Calculated properties

Crystal  Symmetry  System  Method  Remark  CBM effective mass [mₑ]
C<sub>5</sub>H<sub>13</sub>N<sub>3</sub>O<sub>3</sub>  P-1  under biaxial strain of +2% in the (001) plane, other dimensions fixed  rVV10  doubtful: a control may not isolate what it is meant to, or may not be quite as described  8.96
C<sub>6</sub>H<sub>6</sub>O<sub>4</sub>  P2<sub>1</sub>  at 2 gigapascals  optB88-vdW  -  2.01
C<sub>20</sub>H<sub>17</sub>N<sub>3</sub>O<sub>3</sub>  P1  -  rVV10  doubtful  4.45
CB<sub>4</sub>Cl<sub>6</sub>O  R3m  +3% shear deformation between [11-20] and [0001]  rVV10  doubtful: two programs disagree under rVV10  2.15
LuWN3  C2/m  -  r2SCAN  -  0.46
CdI3  C2  +2.4% biaxial strain in the (100) plane  mBEEF  doubtful  1.60
RbIBr<sub>2</sub>  R-3m  -  PBEsol  -  0.82
Sr<sub>3</sub>Sb<sub>2</sub>O<sub>8</sub>  R-3m  -  mBJ  -  0.51
C<sub>26</sub>H<sub>12</sub>S<sub>8</sub>  P-1  -  rVV10  doubtful  2.96
ZnLiRbTe<sub>2</sub>  I-4m2  -  HSE06  -  0.19
Al<sub>7</sub>P<sub>6</sub>Sb  Cm  uniaxially strained by +0.75% along [010]  BEEF-vdW  -  0.35
CH<sub>4</sub>N<sub>2</sub>Se  Pmc2<sub>1</sub>  +5.4% shear deformation between [100] and [001]  HISS  -  1.66